We ran r²SCAN+rVV10 on Mo at the Ru(0001)/bilayer graphene coincidence interface (0.82 nm² per solute atom, 13:16 coincidence of surface unit cells, 13.9° in-plane rotation, strain in graphene of -1% and -1%) (remark: not checked against measurements; an idealized interface, with no sites tried inside the graphene) and found that its free-surface segregation energy from a substitutional site in bulk Ru (negative if bound) (solute on the graphene fracture surface) is 5.86 eV.